DFT results

| compound | space group | functional | total DOS at the Fermi energy calculated with SOC [per eV per atom] |
|---|---|---|---|
| Sr2Pt3GaGe4 | P-4m2 | r²SCAN | 0.38 |
| SrPd2Sb2 | P21/m | r²SCAN | 0.41 |